Relaxed structures from a DFT study of the reaction NiCp(NO)* → Ni(Cp)* + NO* on Ni-terminated δ-Ni2Si(100) (axes b < a < c) precovered with 4.8 I per nm²

They can include metastable forms and reference structures, such as a clean host or a free molecule. Learned potentials proposed many of the starting structures, and made any amorphous part.

A slab (I5Ni48Si24), relaxed in rev-vdW-DF2 with the first 32 atoms held:
77
Lattice="10.2355 0 0 -0.551 10.2207 0 0 0 25" pbc="T T F"
Ni 0.311 1.679 6
Ni 7.85 4.234 6
Ni 5.154 6.789 6
Ni 2.457 9.344 6
Ni 4.737 0.949 6.646
Ni 2.041 3.504 6.646
Ni 9.58 6.059 6.646
Ni 6.883 8.614 6.646
Si 9.008 0.055 6.872
Si 6.311 2.61 6.872
Si 3.615 5.165 6.872
Si 0.918 7.72 6.872
Si 2.542 1.332 7.232
Si -0.155 3.887 7.232
Si 7.384 6.443 7.232
Si 4.687 8.998 7.232
Ni 8.507 2.226 7.459
Ni 5.81 4.782 7.459
Ni 3.114 7.337 7.459
Ni 0.417 9.892 7.459
Ni 6.777 0.401 8.104
Ni 4.081 2.956 8.104
Ni 1.384 5.511 8.104
Ni 8.923 8.067 8.104
Ni 0.762 2.154 8.508
Ni 8.3 4.709 8.508
Ni 5.604 7.264 8.508
Ni 2.907 9.819 8.508
Ni 9.268 0.329 9.154
Ni 6.571 2.884 9.154
Ni 3.874 5.439 9.154
Ni 1.178 7.994 9.154
Si 4.991 1.223 9.33
Si 2.3 3.772 9.33
Si 9.833 6.325 9.26
Si 7.145 8.888 9.321
Si 8.737 2.47 9.787
Si 6.048 5.041 9.775
Si 3.352 7.587 9.766
Si 0.662 10.143 9.771
Ni 2.784 1.593 9.924
Ni 0.081 4.128 9.886
Ni 7.627 6.705 9.891
Ni 4.945 9.261 9.9
Ni 1.8 5.919 10.534
Ni 7.226 0.854 10.623
Ni 4.51 3.446 10.576
Ni 9.356 8.547 10.584
Ni 0.316 1.689 11.024
Ni 5.196 6.812 11.046
Ni 2.519 9.421 11.024
Ni 7.816 4.214 11.084
Ni 9.527 5.999 11.444
Ni 4.758 0.934 11.585
Ni 2.003 3.466 11.585
Ni 6.869 8.603 11.567
Si 0.878 7.673 11.949
Si 6.261 2.573 12.065
Si 3.508 5.101 12.12
Si 8.422 10.183 12.103
Si -0.183 3.822 12.188
Si 7.341 6.419 12.195
Ni 3.079 7.305 12.179
Si 4.668 8.975 12.224
Si 2.579 1.339 12.279
Ni 0.407 9.859 12.332
Ni 8.488 2.182 12.432
Ni 5.771 4.791 12.445
Ni 1.233 5.523 12.919
Ni 4.091 2.957 12.989
Ni 8.937 7.904 12.951
Ni 6.796 0.366 13.121
I 1.736 0.416 14.665
I -0.254 6.448 14.793
I 8.168 1.783 14.895
I 5.055 4.325 14.896
I 5.028 9.075 14.851
